Si(110):H with one Si–H bond per top-layer atom, reaction Si-H* + MoOCl4 → Si-Cl* + MoHOCl3, surface cell area 1.25 nm², p = 10 Pa by transition-state theory on HSE06-D3(BJ)//r2SCAN+rVV10 (remark: r2SCAN+rVV10 missed its lab check on sticking probabilities; an electron probably moves on adsorption; its electronic state is in doubt; the path was followed in a higher electronic state; with estimated vibrations) => log10 of the first-order rate constant for reaction of the adsorbed species, in s⁻¹, at 250 °C 0.0
amorphous SiO2 with 4.1 OH per nm², reaction [C6H5O]* + MoO2Cl2 → Cl* + [C6H5O]MoO2Cl at a full inhibitor layer of phenol (bound by phenol + OH* → C6H5O* + H2O; 4.1 per nm²), less one molecule per cell,, 1.45 nm² cell, gas at 10 Pa by transition-state theory on HSE06-D3(BJ)//r2SCAN+rVV10 (remark: not checked against measurements; one patch of a glass that a learned potential made; the slab has a lower form; with estimated vibrations) => log10 of the first-order rate constant for reaction of the adsorbed species, in s⁻¹, at 400 °C -2.6
(0001) surface of wurtzite CoO bearing 5.7 bridging OH groups per square nanometre, representing cobalt native oxide, reaction O-H* + Ru(cymene)(chd) → O-Ru(cymene)(chd·H)* (Ru(cymene)(chd) = (1,3-cyclohexadiene)(p-cymene)ruthenium), surface cell area 1.40 nm², p = 10 Pa by transition-state theory on HSE06-D3(BJ)//r2SCAN+rVV10 (remark: r2SCAN+rVV10 missed its lab check on sticking probabilities; a lower path may exist) => log10 of the first-order rate constant for reaction of the adsorbed species, in s⁻¹, at 250 °C -3.3
amorphous HfO2 with 6.7×10¹⁴ OH/cm², reaction Hf(NO3)4 → Hf(NO3)3* + NO3* at a full inhibitor layer of aniline (bound by aniline + OH* → C6H6N* + H2O; 4.2 per nm²), less one molecule per cell,, surface cell area 1.19 nm², p = 10 Pa by transition-state theory on optB88-vdW//r2SCAN+rVV10 (remark: not checked against measurements; from a constrained structure, not a true saddle; one patch of a glass that a learned potential made; with estimated vibrations) => log10 of the first-order rate constant for reaction of the adsorbed species, in s⁻¹, at 250 °C 5.1
W-terminated WC(0001), bare, reaction MoO2Cl2 → MoOCl* + O* + Cl* (in which further bonds part too), surface cell area 0.88 nm², p = 10 Pa by transition-state theory on optB88-vdW//r2SCAN+rVV10 (remark: r2SCAN+rVV10 missed its lab check on sticking probabilities; a bond of the adsorbed molecule is much longer than in the gas; a lower path may exist; a lower, reacted state exists; a structure isn't fully relaxed; other bonds change too; with estimated vibrations) => log10 of the first-order rate constant for reaction of the adsorbed species, in s⁻¹, at 250 °C 2.5
clean Ru(0001) surface, reaction [C4H10O3Si]* + Ru(tmm)(CO)3 → [C4H10O3Si]Ru(tmm)(CO)2* + CO (Ru(tmm)(CO)3 = tricarbonyl(trimethylenemethane)ruthenium) at a full inhibitor layer of butyltrihydroxysilane (bound by Si(nBu)(OH)3 → SiC4H11O3* + ½ H2; 5.1 per nm²), less one molecule per cell,, surface cell area 1.57 nm², p = 10 Pa by transition-state theory on optB88-vdW//r2SCAN+rVV10 (remark: not checked against measurements; the reference layer relaxed to a lower form; with estimated vibrations) => log10 of the first-order rate constant for reaction of the adsorbed species, in s⁻¹, at 250 °C -10.3
amorphous TiO2 with 4.1 OH per nm², carrying the product of O-H* + Mo(cht)(CO)3 → O-Mo(CO)3(cht·H)*, reaction Mo(CO)3(cht·H)* + H2 → MoH(CO)3* + cht·H2, 1.46 nm² cell, gas at 10 Pa by transition-state theory on HSE06-D3(BJ)//r2SCAN+rVV10 (remark: not checked against measurements; one patch of a glass that a learned potential made; with estimated vibrations) => log10 of the first-order rate constant for reaction of the adsorbed species, in s⁻¹, at 250 °C 2.2
clean W(110) surface, reaction [C4H9S]* + HfCp2Me2 → Me* + [C4H9S]Hf(C5H5)2Me (HfCp2Me2 = bis(cyclopentadienyl)dimethylhafnium) at a full inhibitor layer of butanethiol (bound by BuSH → C4H9S* + ½ H2; 6.1 per nm²), less one molecule per cell,, surface cell area 1.48 nm², p = 10 Pa by transition-state theory on rev-vdW-DF2//r2SCAN+rVV10 (remark: not checked against measurements; from a constrained structure, not a true saddle; the reference layer relaxed to a lower form; with estimated vibrations) => log10 of the first-order rate constant for reaction of the adsorbed species, in s⁻¹, at 250 °C -36.5
amorphous Si3N4 with 4.3 NH2 and 4.3 NH per 100 Å² of surface, reaction [C6H5O]* + Hf(NMe2)4 → NMe2* + [C6H5O]Hf(NMe2)3 (Hf(NMe2)4 = tetrakis(dimethylamido)hafnium) at a full inhibitor layer of phenol (bound by phenol → C6H5O* + H*; 1.7 per nm²), less one molecule per cell,, surface cell area 1.16 nm², p = 10 Pa by transition-state theory on rev-vdW-DF2//r2SCAN+rVV10 (remark: not checked against measurements; from a constrained structure, not a true saddle; its edge-sharing tetrahedra may be unusually reactive; one patch of a glass that a learned potential made; the slab has a lower form; with estimated vibrations) => log10 of the first-order rate constant for reaction of the adsorbed species, in s⁻¹, at 250 °C 0.2
clean Co(0001) surface, reaction MoCl5 → MoCl4* + Cl* at a full inhibitor layer of ethanol (bound by EtOH → C2H5O* + ½ H2; 5.4 per nm²), surface cell area 1.47 nm², p = 10 Pa by transition-state theory on optB88-vdW//r2SCAN+rVV10 (remark: not checked against measurements; from a constrained structure, not a true saddle; the adsorbed precursor is ionized, so this holds only at about one per cell; the top may be a constrained point on the way into the layer; with estimated vibrations) => log10 of the first-order rate constant for reaction of the adsorbed species, in s⁻¹, at 400 °C 8.1
bare Cu(111), reaction [C4H3S]* + HfCp(NMe2)3 → NMe2* + [C4H3S]Hf(C5H5)(NMe2)2* (HfCp(NMe2)3 = (cyclopentadienyl)tris(dimethylamido)hafnium) at a full inhibitor layer of thiophene (bound by thiophene → C4H3S* + ½ H2; 4.7 per nm²), less one molecule per cell,, 1.48 nm² cell, gas at 10 Pa by transition-state theory on rev-vdW-DF2//r2SCAN+rVV10 (remark: not checked against measurements; from a constrained structure, not a true saddle; with estimated vibrations) => log10 of the first-order rate constant for reaction of the adsorbed species, in s⁻¹, at 250 °C -11.3
disordered RuO2 layer on Ru(0001), with 3.8 OH per nm² (a model of ruthenium's native oxide), reaction HfCpCl3 → Hf(C5H5)Cl2* + Cl* (HfCpCl3 = trichloro(cyclopentadienyl)hafnium), 1.57 nm² cell, gas at 10 Pa by transition-state theory on optB88-vdW//r2SCAN+rVV10 (remark: r2SCAN+rVV10 missed its lab check on sticking probabilities; a structure isn't fully relaxed; an unconfirmed saddle; includes a change of the surface's moments; its electronic state is in doubt; one patch of a glass that a learned potential made; with estimated vibrations) => log10 of the first-order rate constant for reaction of the adsorbed species, in s⁻¹, at 250 °C 10.6
clean Rh(111) surface, reaction [C4H9S]* + Ru(EtCp)2 → EtCp* + [C4H9S]Ru(EtCp) (Ru(EtCp)2 = bis(ethylcyclopentadienyl)ruthenium) at a full inhibitor layer of butanethiol (bound by BuSH → C4H9S* + ½ H2; 7.0 per nm²), less one molecule per cell,, surface cell area 0.99 nm², p = 10 Pa by transition-state theory on optB88-vdW//r2SCAN+rVV10 (remark: not checked against measurements; an inhibitor lifts off the surface, over an unknown barrier; from a constrained structure, not a true saddle; its electronic state is in doubt; r2SCAN+rVV10's magnetism here may be an artefact; the reference layer relaxed to a lower form; with estimated vibrations) => log10 of the first-order rate constant for reaction of the adsorbed species, in s⁻¹, at 250 °C -55.0
Mo(110)-(2×1)-O (0.5 ML, threefold hollow sites), reaction MoCl5 → MoCl4* + Cl* at a full inhibitor layer of butanethiol (bound by BuSH → C4H9S* + ½ H2; 5.0 per nm²), surface cell area 1.82 nm², p = 10 Pa by transition-state theory on optB88-vdW//r2SCAN+rVV10 (remark: not checked against measurements; each molecule is taken to wait as the bound ion; from a constrained structure, not a true saddle; the adsorbed precursor is ionized, so this holds only at about one per cell; with estimated vibrations) => log10 of the first-order rate constant for reaction of the adsorbed species, in s⁻¹, at 400 °C -10.2
clean TiN (100) facet, reaction Mo(CO)6 → Mo(CO)5* + CO* at a full inhibitor layer of butylphosphonic acid (bound by BuPO3H2 → PC4H10O3* + ½ H2; 5.6 per nm²), less one molecule per cell,, surface cell area 1.78 nm², p = 10 Pa by transition-state theory on rev-vdW-DF2//r2SCAN+rVV10 (remark: not checked against measurements; a surface atom is drawn up, over an unknown barrier; from a constrained structure, not a true saddle; its electronic state is in doubt; with estimated vibrations) => log10 of the first-order rate constant for reaction of the adsorbed species, in s⁻¹, at 250 °C -49.4
clean CoSi2(111) terminated by a Si-Co-Si trilayer, reaction Hf(NMe2)4 → C8H23HfN4* + H* (by C-H scission; Hf(NMe2)4 = tetrakis(dimethylamido)hafnium) at a full inhibitor layer of aniline (bound by aniline → C6H6N* + H*; 3.6 per nm²), surface cell area 1.10 nm², p = 10 Pa by transition-state theory on optB88-vdW//r2SCAN+rVV10 (remark: not checked against measurements; from a constrained structure, not a true saddle; with estimated vibrations) => log10 of the first-order rate constant for reaction of the adsorbed species, in s⁻¹, at 250 °C -31.9
hydroxylated monoclinic ZrO2(-111), with 4.5 bridging OH per nm², reaction [C4H8O]H* + MoCl5 → [C4H8O]MoCl4* + HCl at a full inhibitor layer of butanal (bound by butanal + H* → C4H9O*; 3.0 per nm²), less one molecule per cell,, 1.33 nm² cell, gas at 10 Pa by transition-state theory on HSE06-D3(BJ)//r2SCAN+rVV10 (remark: not checked against measurements; other bonds change too; with estimated vibrations) => log10 of the first-order rate constant for reaction of the adsorbed species, in s⁻¹, at 400 °C 8.5
GaN(0001) with θ(OH) = 0.75 and θ(H2O) = 0.25 per top-layer Ga atom, reaction MoCl5 → MoCl5* (in which the surface's O-H bond parts), surface cell area 1.05 nm², p = 10 Pa by transition-state theory on optB88-vdW//r2SCAN+rVV10 (remark: r2SCAN+rVV10 missed its lab check on sticking probabilities; a lower, reacted state exists; from a constrained structure, not a true saddle; includes a surface proton's move; the polar slab has an unscreened field; the slab has a lower form; with estimated vibrations) => log10 of the first-order rate constant for reaction of the adsorbed species, in s⁻¹, at 250 °C 0.6
amorphous MoO3 with 4.1 OH/nm² (model of the native oxide on Mo), reaction O-H* + Ru(EtCp)2 → O-Ru(EtCp)* + EtCpH (Ru(EtCp)2 = bis(ethylcyclopentadienyl)ruthenium) at a full inhibitor layer of bis(dimethylamino)dimethylsilane (bound by SiMe2(NMe2)2 + H* → SiC4H12N* + C2H7N; 2.0 per nm²), less one molecule per cell,, surface cell area 1.46 nm², p = 10 Pa by transition-state theory on HSE06-D3(BJ)//r2SCAN+rVV10 (remark: not checked against measurements; from a constrained structure, not a true saddle; one patch of a glass that a learned potential made; the adsorbed precursor is ionized, so this holds only at about one per cell; with estimated vibrations) => log10 of the first-order rate constant for reaction of the adsorbed species, in s⁻¹, at 250 °C -9.8
amorphous Ta2O5 with 4.7 OH per nm², carrying the product of O-H* + MoOCl4 → O-MoOCl3* + HCl, reaction MoOCl3* + H2 → MoHCl3(OH)*, 1.27 nm² cell, gas at 10 Pa by transition-state theory on ωB97M-V//r2SCAN+rVV10 (remark: not checked against measurements; one patch of a glass that a learned potential made; the precursor's own reaction is doubtful; the slab has a lower form; with estimated vibrations) => log10 of the first-order rate constant for reaction of the adsorbed species, in s⁻¹, at 250 °C -9.6
Cu native-oxide surrogate, Cu2O(100) with 5.6 bridging OH per square nanometer, reaction O-H* + Ru(EtCp)(dmpd) → O-Ru(dmpd)* + EtCpH (Ru(EtCp)(dmpd) = (2,4-dimethylpentadienyl)(ethylcyclopentadienyl)ruthenium), surface cell area 1.43 nm², p = 10 Pa by transition-state theory on HSE06-D3(BJ)//r2SCAN+rVV10 (remark: r2SCAN+rVV10 missed its lab check on sticking probabilities; a higher saddle may lie on the way; crowded by its periodic images) => log10 of the first-order rate constant for reaction of the adsorbed species, in s⁻¹, at 250 °C -6.9
bare cubic TaN(100), distorted, reaction HfCp(OMe)3 → Hf(C5H5)(OMe)2* + OMe* (HfCp(OMe)3 = (cyclopentadienyl)trimethoxohafnium), 1.54 nm² cell, gas at 10 Pa by transition-state theory on optB88-vdW//r2SCAN+rVV10 (remark: r2SCAN+rVV10 missed its lab check on sticking probabilities; a structure isn't fully relaxed; its electronic state is in doubt; the ideal slab's distortion is peculiar to this cell; with estimated vibrations) => log10 of the first-order rate constant for reaction of the adsorbed species, in s⁻¹, at 250 °C -3.8